Computed values

r²SCAN predicts that BaMgTe2 in R-3m has a mass density of 5.031 g/cm3, a mean nearest-neighbour distance of 3.168 angstrom, a length of lattice vector a of 4.582 angstrom, a lattice parameter c of 22.70 angstrom and a ⟨dNN⟩ (Mg site, 6-fold coordination) of 3.072 angstrom.

r²SCAN predicts that Sr2IrO3 in Immm has a mass density of 7.595 g/cm3, a mean nearest-neighbour distance of 2.155 angstrom, a length of lattice vector a of 3.664 angstrom, a cell parameter along the b axis of 3.827 angstrom, a lattice parameter c of 12.96 angstrom and a ⟨dNN⟩ (Sr site, 7-fold coordination) of 2.628 angstrom.

r²SCAN gives ZrAu in P4/nmm a mass density of 12.01 g/cm3, a mean nearest-neighbour distance of 2.870 angstrom, a length of lattice vector a of 3.543 angstrom, a lattice parameter c of 6.352 angstrom and a ⟨dNN⟩ (Zr site, 14-fold coordination) of 3.189 angstrom.

r²SCAN gives Cd4SSe2Te in R3m a mass density of 6.772 g/cm3, a mean nearest-neighbour distance of 2.835 angstrom, a length of lattice vector a of 4.039 angstrom, a lattice parameter c of 39.95 angstrom and a ⟨dNN⟩ (Cd site, 6-fold coordination) of 2.867 angstrom.

r²SCAN gives Au2In5Sn3 in P1 a mass density of 8.825 g/cm3, a mean nearest-neighbour distance of 2.850 angstrom, a length of lattice vector a of 6.388 angstrom, a cell parameter along the b axis of 6.585 angstrom, a lattice parameter c of 6.768 angstrom and an average distance from Sn to its 4 nearest neighbors of 2.950 angstrom.

r²SCAN predicts that SrHgAsH in P3m1 has a mass density of 7.050 g/cm3, a mean nearest-neighbour distance of 2.256 angstrom, a length of lattice vector a of 4.436 angstrom, a lattice parameter c of 5.033 angstrom and a d_avg (Hg site to first-shell neighbours) of 1.873 angstrom.

r²SCAN gives MgCdMn4Te6 in P3m1 (remark: not the ground state) a mass density of 4.702 g/cm3, a mean nearest-neighbour distance of 2.763 angstrom, a length of lattice vector a of 4.544 angstrom, a lattice parameter c of 22.16 angstrom and a ⟨dNN⟩ (Mn site, 4-fold coordination) of 2.764 angstrom.

r²SCAN predicts that Al2PBi in Pmc2_1 has a mass density of 4.753 g/cm3, a mean nearest-neighbour distance of 2.474 angstrom, a length of lattice vector a of 4.151 angstrom, a cell parameter along the b axis of 7.230 angstrom, a lattice parameter c of 6.845 angstrom and a ⟨dNN⟩ (Bi site, 4-fold coordination) of 2.712 angstrom.